Calculated properties

| Compound | Space group | System | Method | Remark | Result |
|---|---|---|---|---|---|
| gas-phase reaction MoCl5(NCMe) → MoCl5 + MeCN | - | NCMe: acetonitrile | a collision-limit estimate on ωB97M-V//PBE0-D3(BJ) | not checked against measurements | log10(k∞,max/s⁻¹) at 200 °C 10.9; log10(k∞,max/s⁻¹) at 300 °C 12.0 |
| monoclinic ZrO2 | P21/c | Y_Zr–Ti_Zr, charge 0, spin 1/2, about C1 symmetry, nucleus: O with 3 Zr at 2.05 to 2.17 Å, 2.7 Å from the atom with the most spin | r²SCAN on HSE06 geometries | a lower, rearranged state exists | oxygen-17 quadrupole coupling constant (QCC) -0.46 MHz; Voronoi spin population of the atom 0.046 electrons |
| third intermediate in the aqueous cleavage of the Si-O bond of Si(OH)F2-OSiH3 (a cluster model of SiO2) by acid hydrolysis with H3O⁺ | - | 2 further explicit waters, etchant at 1 mol/L, associative path; at this point: adduct | B3LYP-D4/C-PCM | - | Si-O bond distance (bond to the leaving group) 1.902 Å |
| surface reaction ZrBr2* → ZrBr* + Br* on aluminum-terminated D023-ZrAl3(110) | - | - | optB88-vdW//rev-vdW-DF2 | this method puts whole depositions too far uphill | ΔEr (each adsorbed species calculated separately) 0.09 eV |
| amorphous indium gallium zinc oxide with an atomic ratio of In:Ga:Zn = 1:2:1 | - | O atom (neighbours Ga at 1.81 Å (which has 4 O), Ga at 1.86 Å (4 O)), quenched, defect-free, sample ID 8, 1 eV broadening applied, energy calibrant: measured ZnO peak | LAK with a full core hole on r²SCAN geometries | not checked against measurements; a learned potential made the glass | X-ray absorption cross-section σ at O K-edge peak 1 of 2 0.89 Mb; oxygen K-edge photoabsorption cross section at peak 2 of 2 0.77 Mb |
| α-cristobalite SiO2(101) with 4.9 single silanols per nm² | - | surface O atom (bonded to Si, and to Ru of the adsorbate; accepting an H bond from O; 0.5 Å below the adsorbate-free surface's top heavy atom) beside the adsorbed product of the step O-Ru(EtCp)* + O3 → O-Ru(EtCpO3)* (earlier: Ru(EtCp)(dmpd) binds at O-H and loses dmpd as Hdmpd; dmpd = 2,4-dimethylpentadienyl), coverage 0.61 per nm² | PBEsol ΔSCF on r²SCAN+rVV10 geometries | its lab check passed, but had no case like this; the product may have lower forms | binding energy Eb of the oxygen 1s level with respect to the vacuum level of the surface without adsorbates (calibrated to one measured line) 536.27 eV; O 1s CLS relative to the substrate component -1.67 eV |
| GaInZnO4 | R3m | Ba_In center, ordered host, defect in charge state -1 | r2SCAN meta-GGA | - | minimum principal value of the onsite force-constant tensor Φii of the barium atom 5.5 eV/Å²; middle eigenvalue of the on-site force-constant matrix of Ba 14.5 eV/Å²; maximum principal value of the onsite force-constant tensor Φii of the barium atom 14.5 eV/Å² |
| HF2⁻-mediated Al–N bond scission in the AlN model cluster AlCl2(H2O)-NHAl(OH)2(H2O) in water | - | 3 additional explicit H₂O, etchant at 1 mol L⁻¹, path starting with binding of the new group at the metal center | B3LYP-D4/C-PCM | this method missed its lab check; the metal has fewer neighbors than in many solids, so may react far more easily than its film; the metal may hold too few waters; ωB97M-V's barriers on metals are below measured ones; forms with a further bridge, which can be much lower, were left out | Gibbs free energy increase at 25 °C between the two points that define the ωB97M-V barrier 64.4 kJ mol⁻¹ |
| antipolar orthorhombic (Pbca) HfO2 with La on 6.25% of the cation sites and P on 6.25% of the cation sites | - | stress-free, one quasi-random Hf28La2P2O64 cell | r²SCAN+rVV10 | - | mean atomic charge of La from Bader analysis 2.18 e; mean atomic charge of Hf from Bader analysis 2.73 e; mean atomic charge of P from Bader analysis 3.86 e; mean atomic charge of O from Bader analysis -1.38 e |
| reaction Cu(dmap)2* → Cu(CH3N(CH3)CH2C(CH3)O)(dmap)* + H* on Al-terminated θ-CuAl2(001) precovered with 2.7 CH3CH(CH2)CH3 per nm² | - | 1.83 nm² cell, dmap: 1-dimethylamino-2-propoxide | RPBE//rev-vdW-DF2 | the surface itself rearranges; the search may have missed a lower arrangement of the layer; any barrier to entering the layer is left out | apparent activation barrier, referenced to the gas-phase reactant 1.37 eV |
| the reaction Ir(cyclo[CCH2CH2CHCHCH2CH2CH])(EtCp)* → Ir(EtCp)* + cyclo[CCH2CH2CHCHCH2CH2CH]* on Ir(100) | - | - | harmonic transition-state theory on rev-vdW-DF2 | this method missed its lab check on barriers; the saddle has no imaginary mode on a rigid slab; the barrier may be too low, as DFT didn't follow the whole path | common logarithm of the rate constant of the back reaction in s⁻¹ per site, at 300 °C and unit coverages 0.8 |
| otherwise uncovered (10-10) GaN at a lateral lattice strain of +1.5% | - | reaction H* + H* → H2(g) (recombinative desorption) at two bonded surface atoms (Ga-H and N-H), lateral cell area of 1.35 nm² | HSE06-D3(BJ)//r²SCAN+rVV10 | not checked against measurements | reaction energy with products at infinite separation 1.99 eV; reaction energy, final state = products on the surface before desorption 1.82 eV; E_des (product) 0.17 eV |